DFT results

We ran HSE06 on the Ga<sub>Al</sub>[0] defect in ZrGa<sub>2</sub>Al in I-4m2, no. 119 (vs. pure elements, 36 atoms/cell) (remark: doubtful: it includes the strain energy of another functional's geometry) and found that its energy of formation is 0.07 eV.
We ran HSE06 on the Vac<sub>O</sub>[0] defect (4-fold site) in CaCr<sub>2</sub>HfO<sub>6</sub> in R3, no. 146 (vs. pure elements, 40 atoms/cell) (remark: doubtful: it includes the strain energy of another functional's geometry) and found that its energy of formation is 5.02 eV.
We ran MACE-MPA-0 (machine-learned potential) on the Vac<sub>Al</sub>[0] defect (next to 7 Al, 6 Cu and 1 Zr) in ZrCu<sub>5</sub>Al<sub>7</sub> in C2, no. 5 (vs. pure elements, 26 atoms/cell) and found that its energy of formation is 1.55 eV.
We ran r2SCAN on the Vac<sub>N</sub>[0] defect (site 1 of 2) in Al<sub>5</sub>N<sub>4</sub>P in I-4m2, no. 119 (vs. pure elements, 50 atoms/cell) and found that its energy of formation is 5.37 eV.